DFT-PBE predicts that a neutral interstitial B atom in δ-AuSn (32-atom cell) has a density of states within about 0.4 eV of the Fermi energy of 0.380 states/eV per atom.

DFT-PBE gives P substituting for N (site 2 of 4) in TiMo7N8 (space group P3m1) (1 in 16) a density of states within about 0.4 eV of the Fermi energy of 0.458 states/eV per atom.

DFT-PBE predicts that a neutral Ru vacancy (site 1 of 2) in C14 ScRu$_{2}$ (36-atom cell) has a density of states within about 0.4 eV of the Fermi energy of 1.042 states/eV per atom.

DFT-PBEsol predicts that P incorporated on the N sublattice in rhombohedral Zr$_{3}$CN (space group No. 161) (1 in 6) has a density of states within about 0.4 eV of the Fermi energy of 0.603 states/eV per atom.

r2SCAN+rVV10 predicts that monoclinic SnPtS$_{2}$TeSe (space group No. 6) has a density of states within about 0.4 eV of the Fermi energy of 0.196 states/eV per atom.

DFT-r2SCAN gives Mn substituting for Ni in NiCu3 (space group Fm-3m) (1 in 8) a density of states within about 0.4 eV of the Fermi energy of 0.462 states/eV per atom, a spin polarization near the Fermi level of -7.98 %, a total magnetization of the cell of 4.397 μ_B and a largest local magnetic moment (spin contribution) of 3.849 μ_B.

GFN1-xTB (tight binding) gives tetragonal Si$_{2}$GeC (space group No. 115) a density of states within about 0.4 eV of the Fermi energy of 0.110 states/eV per atom.

DFT-PBEsol gives Ag incorporated on the Cu sublattice (site 2 of 4) in rhombohedral Co$_{2}$PtCu$_{4}$ (space group No. 160) (under -3.6% of biaxial strain in the (0001) plane, 6.25% Ag) a density of states within about 0.4 eV of the Fermi energy of 0.775 states/eV per atom, a spin polarization near the Fermi level of -51.33 %, a total magnetization of the cell of 13.22 μ_B and a largest local magnetic moment (spin contribution) of 1.672 μ_B.

rev-vdW-DF2 predicts that Sb incorporated on the In sublattice (6-fold site) in trigonal In$_{2}$GaSeS$_{3}$ (space group No. 156) (1 in 8) has a density of states within about 0.4 eV of the Fermi energy of 0.363 states/eV per atom.

DFT-r2SCAN predicts that orthorhombic TiGeSi (space group No. 22) has a density of states within about 0.4 eV of the Fermi energy of 0.353 states/eV per atom.

DFT-r2SCAN predicts that Bi incorporated on the Ge sublattice in A15 niobium-germanium (25% Bi) (remark: doubtful) has a density of states within about 0.4 eV of the Fermi energy of 0.844 states/eV per atom.

rev-vdW-DF2 predicts that Al substituting for Ge (site 3 of 3) in Ni4SiGe3 (space group Pm) (16.7% Al) has a density of states within about 0.4 eV of the Fermi energy of 0.302 states/eV per atom.